DFT results

Within PBEsol on HSE06 geometries, a Ge–Li defect pair (GeGa–LiGa) in Ga1 N1 (charge +1, spin 1, about C1 symmetry, nucleus: Ga with 4 N at 1.92 to 1.96 Å, 1.94 Å from the atom with the most spin) (remark: the isotropic part lacks core polarization) is found to have a Fermi contact term for ⁶⁹Ga of -36.0 MHz and a Ga-69 dipolar hyperfine constant A_dip (A∥ = A_iso + 2A_dip) of 0.76 MHz.

Within r2SCAN on HSE06 geometries, a Ti–H defect pair (Ti_Ga–H_i) in monoclinic Ga2O3 (charge +1, spin 1/2, on the Ga site with 6 O at a mean 2.00 Å, about C1 symmetry, nucleus: Ga with 6 O at 1.92 to 2.13 Å, 3.19 Å from the atom with the most spin) (remark: the isotropic part lacks core polarization; in a test radical the isotropic part was over 25% off the all-electron value) is found to have a Fermi contact term for ⁶⁹Ga of 85.4 MHz and a Ga-69 dipolar hyperfine constant A_dip (A∥ = A_iso + 2A_dip) of 0.82 MHz.